First-principles data

alpha-cristobalite SiO2 (101) surface carrying 4.9 × 10¹⁴ single silanols/cm², band of the wag of CH2 bonded to C and N (mixed with the umbrella of CH3 bonded to C; 4 modes per cell) at the reacting site after the step O-H* + Hf(NEt2)4 → O-Hf(NEt2)3* + HNEt2, computational cell 1.6 nm² in area; PBEsol (remark: such values missed their lab check in r2SCAN+rVV10; the product may have lower forms); intensity-weighted band center in the harmonic approximation: 1334 cm⁻¹